Computed values

At the r2SCAN on r2SCAN+rVV10 geometries level, a Si atom (in SiH2; bonded to 2 H, and to Cl and Si of the surface) of reacted SiH2 (turned into ClH2Si (with Cl from the slab, on Si)) on Si(100)-(2×1), with one Cl on each dimer atom (coverage 0.85 per nm²) (remark: other products may be lower) shows a Bader charge of Si (ground state) of 2.16 e, a Bader charge of Si (with the core hole, counting its charge) of 1.04 e and an adsorbate's gain of Bader electrons with the core hole (which overstates the charge transfer) of 1.30.
At the r2SCAN on r2SCAN+rVV10 geometries level, a surface Si atom (bonded to 4 Ni and Si, and to C of the adsorbate; 0.1 Å above the adsorbate-free surface's top heavy atom) beside intact adsorbed CF3 on pristine NiSi(010) in the Pnma setting with b as the smallest lattice parameter (adsorbed at an areal density of 0.89/nm²) (remark: the thin slab distorts; the surface is metastable, as it has a lower form; at best metastable, as a reacted form is lower) shows a Bader charge of Si (ground state) of 0.83 e and a Bader charge of Si (with the core hole, counting its charge) of -0.03 e.
At the r²SCAN level, Sc on Si's site in 4H-SiC in P63mc (4H polytype, charge -1, on the Si site with 4 C at 1.88 to 1.89 Å, atom: Si with 4 C at 1.82 to 1.90 Å, 3.1 Å from the defect) shows a Bader charge of Si (ground state) of 2.75 e and a change in the Bader charge of Si (from the perfect crystal) of 0.01 e.
According to r2SCAN on r2SCAN+rVV10 geometries, a Si atom (in Cl3Si; bonded to 3 Cl, and to O of the surface) of reacted SiCl4 (split into Cl3Si (on O) and CH3Cl (with CH3 from the slab, with no bond to the surface)) on α-cristobalite SiO2(101) with 4.9 OCH3 per nm² (coverage 0.61 per nm²) (remark: other products may be lower) has a Bader charge of Si (ground state) of 3.01 e, a Bader charge of Si (with the core hole, counting its charge) of 2.68 e and an adsorbate's gain of Bader electrons with the core hole (which overstates the charge transfer) of 0.22.
At the r2SCAN on r2SCAN+rVV10 geometries level, a surface Si atom (bonded to 2 Si and Ge, and to Cl of the adsorbate; 0.7 Å below the adsorbate-free surface's top heavy atom) beside intact adsorbed HfCl4 on clean Si0.5Ge0.5(100)-p(2×2) with buckled dimers (adsorbed at an areal density of 0.82/nm²) (remark: one random arrangement of the alloy) shows a Bader charge of Si (ground state) of 0.13 e and a Bader charge of Si (with the core hole, counting its charge) of -0.61 e.